[scalar-relativistic r²SCAN] Sr–Ir pair (neutral atoms, isolated), lowest electronic state found, head-on collision, vs. center-of-mass energy (remark: not checked against measurements; lacks spin-orbit coupling, which matters here): apsis of the collision at 1 eV = 1.806 Å, apsis of the collision at 3 eV = 1.731 Å, apsis of the collision at 10 eV = 1.593 Å, apsis of the collision at 30 eV = 1.410 Å, apsis of the collision at 100 eV = 1.171 Å